Computed values

| Compound | Symmetry | Case | Method | Remark | Result |
|---|---|---|---|---|---|
| a-SiO₂ (4.1 OH/nm²) | - | (cyclopentadienyl)trimethoxohafnium adsorbed on a full inhibitor layer of acetic acid (bound by AcOH + OH* → C2H3O2* + H2O; 3.4 per nm²), surface cell area 1.45 nm² | HSE06-D3(BJ)//r2SCAN+rVV10 | not checked against measurements; one patch of a glass that a learned potential made; the slab has a lower form | adsorption energy for molecular (undissociated) adsorption, negative if favourable -0.75 eV |
| a-HfO₂ on monolayer MoS₂ | - | O atom (bonded to 3 Hf at 2.06 to 2.11 Å; 1.5 Å into the amorphous HfO2 from the interface) in a stack | HSE06 ΔSCF on HSE06+D3(BJ) geometries | atoms' shifts narrowly missed their lab check; one small model of the interface | core-level shift (CLS) of O 1s from its mean binding energy at interior sites of the amorphous HfO₂ -0.16 eV |
| Pca2_1 HfO₂ (111) slab in vacuum (5 cation layers) | - | polar axis: c, biaxial strain: -1.5%, adsorbates per 44 Å² cell: 1 OH⁻ (positive face) + 1 H⁺ (negative face) | r2SCAN+rVV10 | not checked against measurements | effective coordination number CN_eff for cation plane 1, starting from the surface with positive polarization charge 6.1; effective coordination number CN_eff for cation plane 2, starting from the surface with positive polarization charge 6.8; effective coordination number CN_eff for cation plane 3, starting from the surface with positive polarization charge 6.8; effective coordination number CN_eff for cation plane 4, starting from the surface with positive polarization charge 6.8; effective coordination number CN_eff for cation plane 5, starting from the surface with positive polarization charge 5.9 |
| gas-phase reaction Zr(tBu)(NMe2)3 → ZrH(NMe2)3 + Me2C=CH2 | - | - | CCSD(T)//PBE0-D3(BJ) | not checked against measurements | enthalpy of activation at 298 K (one step) 131.0 kJ/mol |
| SiC adsorbed on Si-terminated MnP-type RhSi(011) (axes b < a < c) | - | - | rev-vdW-DF2 | the surface itself rearranges | net Bader charge of the adsorbate -0.99 e; ΔWF on adsorption, 1.58 nm² per adsorbate -0.05 eV; maximum harmonic vibrational wavenumber of the adsorbate 953 1/cm |
| formation of cyclo[C(CH₃)CH₂CH₂CHCHCH]* and H* from cyclo[C(CH₃)CH₂CH₂CH₂CHCH]* on the Mo(110) facet | - | - | harmonic transition-state theory on r2SCAN+rVV10//rev-vdW-DF2 | the same calculation in rev-vdW-DF2 missed its lab check on barriers | log10(kf/s⁻¹) at 200 °C 11.8; log10(kf/s⁻¹) at 300 °C 12.1; log10(kf/s⁻¹) at 400 °C 12.2; base-10 logarithm of the per-site reverse rate constant in s⁻¹ at 300 °C and unit coverages 4.8 |
| slab model of the tetragonal ZrO₂ (101) surface (P42/nmc, free-standing, 5 cation layers) | - | indices w.r.t. 3.6×3.6×5.2 Å cell, O swapped for 2 F on both sides, 1× per side per 45 Å² | r2SCAN+rVV10 | not checked against measurements; the k-mesh can miss a band edge | average bulk-based EA of the two surfaces 3.78 eV |
| underdense amorphous InGaZnO₄ of density 5.53 g/cm³ | - | Ga atom (bonded to 4 O at 1.80 to 1.91 Å) (the lower in coupling of 2 such), undefected host, quenched structure no. 5 | r²SCAN | such values missed their lab check; a learned potential made the glass | ⁷¹Ga NMR quadrupolar coupling parameter C_Q 18.7 MHz; EFG asymmetry parameter η 0.73 |
| C | Fd-3m | Ba on C's site, neutral | PBEsol | from a small supercell, whose images affect the defect strongly | shortest Ba–C interatomic distance 1.94 Å; bond-stretching force constant k between Ba and its nearest C neighbor 20.0 eV/Å²; d(Ba–C) for the 2nd–4th nearest C atoms 2.07 Å; k_stretch(Ba–C) for the 2nd–4th closest C atoms to Ba 18.5 eV/Å² |
| SiI₂ adsorbed on Ni-terminated δ-Ni₂Si(100) (axes b < a < c) | - | - | rev-vdW-DF2 | this method missed its lab check on binding energies; a bond is so stretched that an adsorbate may be little more than its pieces | harmonic ΔG_ads at 200 °C, 10 Pa -2.29 eV; harmonic ΔG_ads at 300 °C, 10 Pa -2.02 eV; harmonic ΔG_ads at 400 °C, 10 Pa -1.75 eV |
| (2×2)-O_hcp/Ru(0001) at θ_O = 0.25 | - | C atom (in C3H9Si; bonded to 3 H and Si; one of 3 alike) of reacted SiMe3Cl (split into C3H9Si (on O) and Cl (on Ru)), adsorbed at an areal density of 0.99/nm² | r2SCAN+rVV10 | other products may be lower | bond length d(C-H) 1.09 Å; bond length d(C-Si) 1.86 Å; vertical distance above the highest heavy atom of the adsorbate-free surface 2.7 Å |
| gaseous TiO(OH)2⁻ | - | doublet, anion of: dihydroxooxotitanium | ωB97X-D3(BJ) | - | ZPE 0.753 eV; minimum harmonic frequency ω_min 82 1/cm; highest harmonic vibrational frequency 3937 1/cm |